Relaxed structures from a DFT study of these cases:
- an O vacancy with added F near the interface of monoclinic HfO2(001) on amorphous SiO2
- an O vacancy near the interface of monoclinic HfO2(001) on amorphous SiO2

They can include metastable forms and reference structures, such as a clean host or a free molecule. Learned potentials proposed many of the starting structures, and made any amorphous part.

A periodic cell (FHf50O177Si39, charge -1), relaxed in r2SCAN:
267
Lattice="11.4649 0 0 0.1224 11.5557 0 0 0 26.6217" pbc="T T T"
O 10.5 1.848 0.111
O 0.544 4.093 0.054
O 2.881 8.658 0.104
O 7.941 8.847 0.124
O 3.458 11.332 0.092
O 1.171 6.743 0.203
O 6.158 4.178 0.301
O 2.781 2.304 0.518
O 9.647 5.306 0.531
O 0.587 9.319 0.527
O 7.458 0.26 0.63
Hf 5.681 11.417 0.703
O 5.449 7.022 0.781
Hf 3.536 6.79 0.974
Hf 9.996 9.025 0.995
Hf 0.785 2.239 1.234
Hf 7.762 4.5 1.249
Hf 9.128 0.794 1.417
Hf 4.734 3.207 1.396
Hf 0.132 5.591 1.591
Hf 2.408 10.111 1.565
O 3.604 4.898 1.741
Hf 6.822 7.998 1.695
O 1.19 0.322 1.781
O 8.313 2.693 1.808
O 5.855 9.741 1.894
O 10.63 7.362 2.008
O 5.475 1.45 2.361
O 10.134 10.694 2.413
O 0.914 3.781 2.545
O 7.748 6.174 2.465
O 3.291 8.366 2.573
O 8.616 8.677 2.741
O 10.816 1.751 2.751
O 6.297 4.028 2.82
O 1.686 6.287 2.807
O 3.86 10.977 2.783
O 3.559 2.869 3.244
O 10.332 5.124 3.236
O 8.147 0.566 3.297
O 1.25 9.749 3.285
O 5.901 7.6 3.513
Hf 0.21 0.012 3.678
Hf 7.143 2.303 3.697
Hf 2.617 4.63 3.705
Hf 9.494 6.978 3.733
Hf 4.834 9.361 3.762
Hf 3.971 1.063 4.042
Hf 1.764 7.939 4.141
Hf 8.671 10.309 4.124
Hf 10.86 3.359 4.168
Hf 6.323 5.697 4.185
O 1.933 0.803 4.402
O 4.321 5.424 4.449
O 8.854 3.043 4.504
O 6.656 10.043 4.462
O 11.22 7.566 4.576
O 5.868 1.326 5.036
O 1.31 3.644 5.094
O 8.225 5.938 5.119
O 10.554 10.557 5.072
O 3.64 8.261 5.155
O 11.147 1.472 5.363
O 6.6 3.791 5.376
O 2.057 6.085 5.396
O 8.95 8.4 5.399
O 4.372 10.732 5.358
O 3.592 2.021 5.916
O 1.354 8.959 5.934
O 10.491 4.385 5.958
O 8.282 11.292 5.954
O 5.957 6.589 6.065
Hf 1.589 1.726 6.31
Hf 6.279 10.95 6.316
Hf 8.474 4.053 6.357
Hf 3.92 6.367 6.372
Hf 10.842 8.627 6.383
Hf 5.319 2.748 6.718
Hf 9.904 0.41 6.758
Hf 0.77 5.062 6.788
Hf 7.692 7.366 6.821
Hf 3.089 9.659 6.758
O 2.093 11.431 7.031
O 8.963 2.225 7.133
O 4.332 4.516 7.077
O 6.702 9.134 7.118
O 11.309 6.86 7.244
O 6.206 1.03 7.661
O 1.635 3.344 7.688
O 10.884 10.269 7.695
O 8.566 5.653 7.764
O 3.99 7.959 7.751
O 4.762 10.511 7.949
O 0.084 1.272 7.999
O 7.013 3.617 7.975
O 2.435 5.912 8.007
O 9.346 8.207 8.085
O 4.299 2.437 8.535
O 1.999 9.31 8.521
O 8.832 0.08 8.577
O 11.141 4.704 8.603
O 6.69 7.073 8.698
Hf 7.893 1.873 8.924
Hf 1.064 11.099 8.935
Hf 3.327 4.216 8.951
Hf 5.633 8.82 9.001
Hf 10.232 6.517 9.098
Hf 4.709 0.58 9.277
Hf 0.12 2.898 9.377
Hf 7.115 5.22 9.42
Hf 2.499 7.537 9.448
Hf 9.369 9.837 9.471
O 2.679 0.349 9.587
O 5.11 4.923 9.742
O 7.352 9.585 9.772
O 9.605 2.463 9.851
O 0.517 7.051 9.956
O 6.578 0.845 10.268
O 1.991 3.209 10.255
O 4.421 7.71 10.323
O 11.273 10.125 10.298
O 8.984 5.383 10.389
O 7.316 3.313 10.53
O 2.847 5.595 10.592
O 5.042 10.229 10.596
O 0.429 1.015 10.677
O 9.681 7.942 10.785
O 4.303 1.629 11.024
O 2.102 8.765 11.071
O 11.204 3.879 11.237
O 8.972 10.894 11.279
Hf 2.35 1.314 11.445
O 6.751 6.13 11.46
Hf 9.175 3.616 11.599
Hf 4.731 5.947 11.564
Hf 6.973 10.473 11.66
Hf 6.07 2.232 11.804
Hf 0.158 8.211 11.787
Hf 1.484 4.639 11.997
Hf 10.796 11.472 12.019
Hf 3.671 9.488 12.098
O 2.686 11.167 12.264
O 5.016 3.963 12.36
Hf 8.402 7.059 12.376
O 7.415 8.76 12.414
O 1.515 6.736 12.564
O 9.523 1.663 12.758
O 2.496 2.955 12.788
O 7.104 0.67 12.888
O 4.176 7.495 12.903
O 11.044 9.733 12.855
O 7.532 3.096 13.067
O 9.29 4.937 13.098
O 5.226 10.648 13.149
O 10.511 7.013 13.163
O 3.288 5.269 13.27
O 4.774 1.834 13.525
Si 3.887 3.496 13.482
O 0.263 0.608 13.64
Si 8.148 1.709 13.63
O 0.416 4.688 13.648
Si 2.777 6.912 13.609
O 2.345 8.872 13.731
Si 10.56 5.533 13.936
Si 4.81 0.31 14.196
O 8.12 6.982 14.364
O 3.369 0.095 14.868
O 3.852 3.571 15.062
Si 11.356 0.361 15.177
O 8.052 1.579 15.238
O 2.438 7.03 15.226
Si 1.927 8.608 15.286
O 5.838 0.309 15.447
O 10.384 5.377 15.542
O 9.174 9.145 15.451
O 0.35 8.77 15.587
Si 8.331 7.766 15.739
F 10.602 1.631 15.77
Si 10.588 9.838 15.868
O 1.177 0.252 16.173
Si 6.754 1.382 16.223
Si 2.782 11.201 16.232
O 2.739 9.579 16.306
O 5.99 2.802 16.433
O 6.877 8.032 16.384
Si 4.586 3.615 16.473
O 4.797 5.181 16.781
O 9.073 6.971 16.974
Si 10.264 5.889 17.062
O 3.403 0.283 17.52
O 3.531 2.969 17.5
O 0.171 6.617 17.534
O 10.488 10.058 17.488
O 4.625 7.723 17.594
O 7.125 0.799 17.684
Si 6.115 8.361 17.75
Si 4.218 6.181 17.908
O 6.234 9.951 17.901
O 2.644 6.029 18.131
O 10.009 4.733 18.215
Si 3.12 1.662 18.335
O 1.563 1.739 18.717
Si 1.21 6.392 18.745
Si 7.047 11.091 18.698
Si 10.151 10.529 18.979
O 6.688 7.72 19.148
O 8.539 10.663 19.19
O 10.79 0.363 19.306
O 4.984 5.713 19.257
O 4.076 1.681 19.623
O 1.329 7.73 19.628
Si 10.717 4.388 19.662
O 0.662 5.189 19.683
Si 0.395 1.465 19.797
O 11.012 2.829 19.94
Si 6.165 6.475 20.038
O 10.758 9.419 20.003
O 6.075 11.38 19.962
O 7.404 5.49 20.317
Si 0.748 8.924 20.517
O 1.856 10.119 20.458
Si 4.872 0.78 20.686
O 9.814 4.861 20.928
O 1.154 0.989 21.178
O 3.69 0.019 21.541
O 5.83 1.748 21.539
Si 8.346 5.038 21.549
O 5.496 6.866 21.479
Si 2.207 11.254 21.574
O 5.226 4.233 21.975
O 7.753 3.625 22.148
O 0.596 8.475 22.071
Si 6.248 3.041 22.381
Si 5.046 5.74 22.556
O 8.318 6.213 22.693
O 1.73 10.633 23.021
O 3.557 5.87 23.109
Si 0.768 9.351 23.418
O 6.016 5.848 23.848
O 6.069 2.525 23.916
Si 7.408 6.62 23.993
O 10.791 9.826 23.953
O 10.132 0.711 24.34
O 7.123 8.181 24.263
O 11.258 2.991 24.419
O 1.713 4.714 24.357
O 8.29 10.418 24.509
O 3.539 1.453 24.592
Si 3.225 5.21 24.564
O 1.353 8.428 24.608
O 10.711 5.506 24.761
Si 9.819 10.772 24.813
Si 4.813 2.459 24.911
O 4.136 3.916 24.936
Si 0.343 4.371 25.069
Si 11.102 1.619 25.213
O 8.15 6.033 25.313
Si 7.279 9.425 25.31
O 1.134 1.065 25.668
O 3.455 6.254 25.716
O 5.946 10.212 25.724
Si 9.691 6.224 25.784
Si 2.768 1.102 25.981
O 10.141 7.736 26.007
Si 1.383 8.23 26.206
O 5.222 1.849 26.376
O 9.984 10.772 26.431

A periodic cell (FHf50O177Si39, charge -1), relaxed in r2SCAN:
267
Lattice="11.4649 0 0 0.1224 11.5557 0 0 0 26.6217" pbc="T T T"
O 10.502 1.867 0.126
O 0.546 4.106 0.066
O 2.888 8.662 0.121
O 7.947 8.856 0.129
O 3.457 11.34 0.094
O 1.164 6.756 0.213
O 6.169 4.181 0.292
O 2.788 2.315 0.516
O 9.662 5.329 0.541
O 0.596 9.339 0.533
O 7.468 0.273 0.638
Hf 5.693 11.431 0.694
O 5.448 7.028 0.812
Hf 3.532 6.799 1.012
Hf 10.004 9.044 1.006
Hf 0.792 2.257 1.243
Hf 7.768 4.519 1.245
Hf 9.135 0.812 1.429
Hf 4.744 3.214 1.383
Hf 0.141 5.608 1.601
Hf 2.418 10.127 1.573
Hf 6.828 8.016 1.701
O 1.203 0.342 1.791
O 8.321 2.714 1.806
O 3.615 4.898 1.751
O 5.858 9.759 1.893
O 10.643 7.384 2.018
O 5.487 1.469 2.352
O 10.145 10.714 2.426
O 7.761 6.193 2.466
O 0.925 3.8 2.553
O 3.304 8.392 2.588
O 8.625 8.699 2.749
O 10.828 1.772 2.76
O 6.305 4.051 2.812
O 1.716 6.31 2.8
O 3.868 10.998 2.792
O 3.569 2.88 3.246
O 8.162 0.591 3.31
O 10.353 5.151 3.251
O 1.256 9.768 3.288
O 5.92 7.627 3.526
Hf 0.224 0.032 3.687
Hf 7.154 2.33 3.694
Hf 2.635 4.644 3.707
Hf 9.509 7.003 3.74
Hf 4.85 9.386 3.77
Hf 3.983 1.081 4.048
Hf 1.781 7.962 4.148
Hf 8.684 10.332 4.135
Hf 10.876 3.38 4.176
Hf 6.337 5.718 4.18
O 1.946 0.815 4.42
O 4.334 5.451 4.445
O 8.866 3.081 4.492
O 6.67 10.077 4.462
O 11.238 7.589 4.584
O 5.881 1.349 5.033
O 1.328 3.666 5.101
O 8.238 5.962 5.115
O 10.573 10.582 5.089
O 3.654 8.286 5.16
O 11.162 1.498 5.37
O 6.609 3.813 5.366
O 2.072 6.113 5.392
O 8.97 8.425 5.406
O 4.386 10.755 5.368
O 3.605 2.043 5.921
O 1.372 8.999 5.936
O 10.508 4.406 5.97
O 8.302 11.301 5.971
O 5.973 6.605 6.065
Hf 1.602 1.753 6.319
Hf 8.486 4.079 6.349
Hf 6.294 10.977 6.324
Hf 3.937 6.395 6.369
Hf 10.863 8.659 6.388
Hf 5.334 2.771 6.716
Hf 9.924 0.436 6.769
Hf 0.788 5.1 6.786
Hf 7.706 7.387 6.818
Hf 3.107 9.69 6.766
O 8.958 2.237 7.099
O 4.339 4.536 7.069
O 6.714 9.157 7.112
O 2.121 11.466 7.063
O 11.341 6.903 7.252
O 6.224 1.06 7.655
O 1.65 3.379 7.695
O 4.004 7.994 7.743
O 10.904 10.287 7.725
O 8.589 5.678 7.753
O 0.107 1.3 8.002
O 7.026 3.65 7.957
O 2.455 5.952 7.999
O 4.784 10.541 7.965
O 9.36 8.224 8.102
O 4.312 2.455 8.545
O 2.01 9.336 8.531
O 8.871 0.118 8.599
O 11.192 4.772 8.61
O 6.701 7.1 8.681
Hf 7.913 1.915 8.913
Hf 3.344 4.244 8.944
Hf 5.649 8.842 8.996
Hf 1.086 11.127 8.951
Hf 10.264 6.558 9.112
Hf 4.738 0.615 9.296
Hf 0.148 2.95 9.376
Hf 7.141 5.254 9.401
Hf 2.527 7.565 9.448
Hf 9.385 9.855 9.473
O 2.704 0.336 9.638
O 5.129 4.95 9.723
O 9.624 2.571 9.774
O 7.37 9.596 9.77
O 0.535 7.133 10.002
O 6.613 0.883 10.247
O 2.038 3.214 10.27
O 4.439 7.712 10.289
O 8.993 5.482 10.369
O 11.294 10.153 10.366
O 7.34 3.371 10.511
O 2.85 5.62 10.559
O 5.057 10.231 10.619
O 0.445 1.072 10.658
O 9.74 8.01 10.851
O 4.345 1.609 11.068
O 2.14 8.821 11.092
O 11.239 3.936 11.212
O 8.982 10.88 11.26
O 6.769 6.164 11.449
Hf 2.395 1.328 11.472
Hf 4.753 5.961 11.538
Hf 9.177 3.668 11.598
Hf 6.984 10.48 11.671
Hf 6.158 2.273 11.825
Hf 0.218 8.268 11.807
Hf 10.615 0.084 11.932
Hf 1.525 4.644 11.986
Hf 3.704 9.538 12.129
O 5.077 3.98 12.345
Hf 8.408 7.068 12.388
O 7.45 8.781 12.446
O 2.696 11.202 12.375
O 9.573 1.817 12.465
O 1.532 6.758 12.518
O 7.079 0.692 12.83
O 2.55 2.966 12.818
O 4.201 7.538 12.858
O 11.413 9.959 13.042
O 7.66 3.008 13.054
O 9.347 5.042 13.054
O 3.329 5.3 13.173
O 10.552 7.139 13.247
O 5.272 10.651 13.156
Si 3.969 3.493 13.475
O 0.116 0.752 13.598
Si 8.331 1.523 13.601
O 4.823 1.87 13.563
O 0.45 4.751 13.632
Si 2.816 6.914 13.558
O 2.335 8.78 13.798
Si 10.607 5.607 13.938
F 9.222 11.546 13.87
Si 4.951 0.334 14.205
O 8.019 6.884 14.36
Si 0.149 10.961 14.471
O 3.568 0.087 14.967
O 4.019 3.766 15.028
O 8.155 1.779 15.242
O 2.575 6.872 15.199
O 6.05 0.319 15.382
Si 2.047 8.417 15.382
O 10.436 5.397 15.541
O 1.306 11.212 15.613
O 9.268 8.751 15.678
Si 8.225 7.507 15.813
O 0.491 8.485 15.815
Si 10.654 9.518 15.965
Si 2.808 10.998 16.122
Si 6.889 1.432 16.198
O 2.965 9.39 16.297
O 6.803 7.956 16.416
O 5.983 2.75 16.508
Si 4.586 3.563 16.501
O 4.784 5.059 17.049
O 8.79 6.554 17.032
Si 10.161 5.71 17.099
O 3.411 2.792 17.297
O 3.033 0.144 17.523
O 10.58 10.076 17.487
O 7.23 0.766 17.642
O 4.551 7.667 17.615
O 11.404 6.577 17.691
Si 6.027 8.342 17.76
O 6.174 9.944 17.855
Si 4.108 6.156 18.011
O 2.509 6.01 18.081
Si 2.956 1.586 18.247
O 10.025 4.473 18.181
Si 7.053 11.063 18.631
O 1.426 1.797 18.703
Si 1.097 6.32 18.788
Si 10.14 10.471 18.979
O 8.521 10.549 19.127
O 6.581 7.758 19.19
O 10.736 0.312 19.361
O 3.985 1.586 19.48
O 4.764 5.841 19.457
Si 10.668 4.278 19.686
O 0.621 5.07 19.703
O 1.277 7.629 19.699
Si 0.338 1.42 19.84
O 6.099 11.414 19.898
O 10.731 9.35 19.998
O 10.93 2.747 20.101
Si 6.06 6.539 20.115
O 7.288 5.516 20.312
Si 0.712 8.862 20.542
O 1.833 10.044 20.451
Si 4.831 0.772 20.579
O 9.72 4.87 20.862
O 1.17 0.925 21.163
O 5.704 1.825 21.419
Si 8.263 5.038 21.511
Si 2.221 11.189 21.544
O 3.82 11.524 21.462
O 5.515 6.945 21.6
O 5.178 4.292 22.003
O 7.686 3.612 22.087
O 0.554 8.455 22.104
Si 6.172 3.054 22.325
Si 5.033 5.785 22.626
O 8.274 6.185 22.685
O 1.772 10.59 23.007
O 3.542 5.924 23.168
Si 0.78 9.343 23.434
O 6.018 2.479 23.843
O 6.006 5.842 23.919
Si 7.405 6.613 24.005
O 10.824 9.857 23.982
O 7.135 8.179 24.267
O 10.12 0.731 24.354
O 11.24 3.01 24.433
O 1.719 4.695 24.369
O 8.307 10.414 24.512
O 3.515 1.452 24.587
Si 3.221 5.209 24.597
O 1.366 8.422 24.621
O 10.731 5.534 24.77
Si 9.828 10.787 24.829
Si 4.799 2.447 24.886
O 4.145 3.913 24.931
Si 0.343 4.382 25.081
Si 11.093 1.637 25.226
O 8.17 6.04 25.318
Si 7.29 9.426 25.311
O 1.125 1.078 25.677
O 5.96 10.22 25.721
O 3.447 6.229 25.769
Si 9.707 6.247 25.793
Si 2.76 1.109 25.985
O 10.148 7.761 26.014
Si 1.39 8.241 26.22
O 5.229 1.849 26.351
O 9.988 10.792 26.447

A periodic cell (FHf50O177Si39, net moment 1 μB), relaxed in r2SCAN:
267
Lattice="11.4649 0 0 0.1224 11.5557 0 0 0 26.6217" pbc="T T T"
O 10.493 1.844 0.109
O 0.532 4.09 0.052
O 2.874 8.656 0.091
O 7.934 8.848 0.12
O 3.449 11.331 0.091
O 1.167 6.739 0.2
O 6.151 4.179 0.301
O 2.775 2.304 0.516
O 9.635 5.308 0.525
O 0.581 9.315 0.517
O 7.451 0.258 0.63
Hf 5.674 11.416 0.701
O 5.451 7.025 0.762
Hf 3.54 6.792 0.954
Hf 9.991 9.022 0.989
Hf 0.778 2.237 1.229
Hf 7.756 4.498 1.248
Hf 9.121 0.793 1.414
Hf 4.726 3.208 1.394
Hf 0.125 5.59 1.585
Hf 2.399 10.107 1.555
O 3.598 4.905 1.741
Hf 6.817 7.998 1.69
O 1.181 0.317 1.778
O 8.304 2.691 1.81
O 5.849 9.739 1.895
O 10.624 7.361 2.009
O 5.467 1.45 2.364
O 10.127 10.692 2.412
O 0.905 3.78 2.542
O 7.74 6.172 2.466
O 3.282 8.36 2.565
O 10.809 1.749 2.749
O 8.609 8.674 2.742
O 6.288 4.027 2.821
O 1.667 6.282 2.817
O 3.85 10.973 2.781
O 3.548 2.867 3.24
O 10.318 5.118 3.23
O 8.139 0.561 3.297
O 1.24 9.743 3.282
O 5.885 7.593 3.505
Hf 0.202 0.006 3.67
Hf 7.135 2.299 3.691
Hf 2.61 4.629 3.7
Hf 9.486 6.973 3.729
Hf 4.824 9.356 3.755
Hf 3.964 1.06 4.033
Hf 1.755 7.935 4.135
Hf 8.664 10.306 4.119
Hf 10.853 3.357 4.159
Hf 6.314 5.696 4.178
O 1.925 0.801 4.4
O 8.847 3.039 4.507
O 4.312 5.419 4.455
O 6.648 10.033 4.465
O 11.212 7.556 4.583
O 5.859 1.321 5.036
O 1.301 3.64 5.092
O 8.214 5.935 5.12
O 10.547 10.551 5.074
O 3.63 8.255 5.155
O 11.138 1.468 5.361
O 6.592 3.788 5.375
O 2.05 6.082 5.407
O 8.943 8.395 5.405
O 4.362 10.725 5.359
O 3.583 2.02 5.912
O 1.347 8.954 5.938
O 10.485 4.391 5.956
O 8.274 11.293 5.952
O 5.949 6.593 6.064
Hf 1.582 1.723 6.298
Hf 8.469 4.052 6.346
Hf 6.272 10.945 6.308
Hf 3.915 6.368 6.37
Hf 10.838 8.621 6.379
Hf 9.898 0.406 6.746
Hf 5.31 2.746 6.706
Hf 0.764 5.06 6.78
Hf 7.682 7.364 6.816
Hf 3.083 9.654 6.753
O 2.074 11.42 7.026
O 8.963 2.225 7.136
O 4.326 4.517 7.081
O 6.701 9.135 7.13
O 11.314 6.863 7.264
O 6.201 1.03 7.66
O 1.624 3.344 7.685
O 10.874 10.265 7.702
O 8.561 5.654 7.768
O 3.983 7.958 7.759
O 0.074 1.269 7.996
O 7.008 3.617 7.971
O 2.429 5.911 8.027
O 4.756 10.507 7.951
O 9.341 8.199 8.097
O 4.291 2.436 8.524
O 1.991 9.302 8.534
O 8.822 0.074 8.576
O 11.125 4.699 8.604
O 6.676 7.067 8.7
Hf 7.887 1.869 8.911
Hf 3.324 4.212 8.942
Hf 1.057 11.094 8.922
Hf 5.622 8.817 9.002
Hf 10.236 6.514 9.097
Hf 4.714 0.578 9.264
Hf 0.103 2.892 9.358
Hf 7.114 5.215 9.399
Hf 2.492 7.535 9.459
Hf 9.357 9.833 9.453
O 2.677 0.358 9.556
O 5.106 4.921 9.748
O 7.351 9.568 9.784
O 9.596 2.453 9.863
O 0.513 7.032 9.999
O 1.969 3.217 10.244
O 6.582 0.837 10.267
O 4.412 7.697 10.336
O 11.261 10.114 10.313
O 8.976 5.382 10.398
O 7.307 3.316 10.523
O 2.844 5.583 10.624
O 5.043 10.223 10.608
O 0.417 1.006 10.667
O 9.683 7.938 10.809
O 4.309 1.655 10.999
O 2.084 8.759 11.098
O 11.197 3.869 11.239
O 8.967 10.892 11.275
Hf 2.353 1.327 11.39
Hf 4.745 5.942 11.55
O 6.75 6.137 11.46
Hf 9.166 3.624 11.586
Hf 6.958 10.459 11.657
Hf 6.075 2.228 11.787
Hf 0.154 8.216 11.804
Hf 1.472 4.616 11.98
Hf 10.774 11.457 11.983
Hf 3.638 9.493 12.142
O 2.715 11.209 12.234
O 5.018 3.953 12.379
Hf 8.403 7.053 12.36
O 7.428 8.759 12.436
O 1.519 6.753 12.626
O 9.546 1.618 12.793
O 2.487 2.93 12.774
O 7.096 0.657 12.886
O 4.125 7.465 12.933
O 11.052 9.765 12.898
O 7.555 3.077 13.054
O 9.299 4.936 13.097
O 10.512 7.023 13.194
O 5.221 10.629 13.176
O 3.27 5.193 13.315
O 4.77 1.814 13.508
Si 3.889 3.43 13.482
O 0.351 0.665 13.615
Si 8.151 1.685 13.623
Si 2.803 6.761 13.628
O 0.42 4.677 13.651
O 2.379 9.148 13.787
Si 10.566 5.529 13.938
Si 4.808 0.303 14.2
O 8.103 6.945 14.363
O 3.368 0.13 14.906
Si 0.07 0.566 15.141
O 3.817 3.483 15.07
O 8.067 1.561 15.237
O 2.479 7.101 15.198
Si 2.023 8.683 15.262
O 5.837 0.318 15.45
O 10.399 5.37 15.55
O 9.194 9.079 15.471
O 0.42 8.798 15.601
Si 8.3 7.696 15.744
F 10.638 1.671 15.797
Si 10.595 9.679 15.931
O 1.186 0.211 16.218
Si 6.758 1.392 16.219
Si 2.842 11.203 16.282
O 6.004 2.819 16.414
O 6.869 8.024 16.386
O 2.775 9.59 16.386
Si 4.587 3.615 16.459
O 4.768 5.197 16.707
O 9.063 6.939 16.984
Si 10.273 5.87 17.073
O 10.514 10.235 17.425
O 3.568 2.997 17.542
O 0.158 6.645 17.543
O 3.423 0.319 17.561
O 4.62 7.725 17.585
O 7.125 0.811 17.681
Si 6.11 8.358 17.758
Si 4.219 6.176 17.873
O 6.251 9.95 17.892
O 2.642 6.03 18.098
O 10.037 4.716 18.223
Si 3.147 1.7 18.384
O 1.579 1.764 18.731
Si 1.223 6.412 18.74
Si 7.048 11.1 18.691
Si 10.167 10.592 18.98
O 6.681 7.711 19.147
O 5.008 5.678 19.195
O 8.557 10.679 19.159
O 10.806 0.407 19.338
O 1.374 7.755 19.608
O 4.091 1.701 19.673
Si 10.736 4.41 19.688
O 0.674 5.223 19.69
Si 0.428 1.498 19.837
O 10.797 9.419 19.898
O 11.048 2.858 19.983
Si 6.159 6.447 20.019
O 6.08 11.378 19.955
O 7.405 5.477 20.308
O 1.867 10.15 20.449
Si 0.773 8.944 20.492
Si 4.898 0.779 20.715
O 9.819 4.89 20.934
O 1.192 1.008 21.201
O 5.46 6.833 21.442
O 3.716 0.01 21.56
O 5.88 1.728 21.556
Si 8.345 5.05 21.554
Si 2.231 11.258 21.592
O 5.231 4.209 21.967
O 0.574 8.504 22.04
O 7.767 3.636 22.161
Si 6.268 3.036 22.395
Si 5.034 5.718 22.541
O 8.306 6.237 22.681
O 1.739 10.623 23.023
O 3.545 5.843 23.092
Si 0.759 9.35 23.411
O 6.008 5.849 23.826
O 6.076 2.526 23.928
O 10.785 9.83 23.943
Si 7.395 6.628 23.986
O 10.125 0.709 24.335
O 7.103 8.185 24.261
O 11.242 2.991 24.415
O 1.705 4.701 24.355
O 8.284 10.415 24.504
O 3.539 1.45 24.591
Si 3.217 5.2 24.556
O 1.338 8.414 24.592
O 10.705 5.507 24.755
Si 9.811 10.771 24.81
Si 4.812 2.457 24.915
O 4.135 3.913 24.935
Si 0.333 4.369 25.066
Si 11.092 1.619 25.21
O 8.141 6.035 25.3
Si 7.27 9.427 25.308
O 1.128 1.069 25.663
O 3.45 6.255 25.698
O 5.939 10.216 25.723
Si 9.682 6.224 25.776
Si 2.762 1.102 25.978
O 10.134 7.735 26.004
Si 1.376 8.224 26.195
O 5.217 1.847 26.381
O 9.978 10.769 26.427
